According to DFT-PBEsol, AuPTe (space group Cm) has an average volume per atom of 21.8 Å³ per atom.